Computed values

formula	symmetry	theory	result
Ru2Ir3Be4Si	R-3m, rhombohedral	r2SCAN	mean atomic volume 11.1 Å³ per atom
AgCuO2	Pmna, orthorhombic	PBE	magnetization M 0.00 Bohr magnetons per atom
Pr3InO	Pm-3m	PBE	mass density 7.19 g/cm³; formation energy ΔEcp relative to the most competing phases -61 meV per atom; density of states at the Fermi level 0.47 per eV per atom
NiFeCl4	Imma	r2SCAN+rVV10	mass density 3.48 g/cm³; cohesion energy 3.65 eV per atom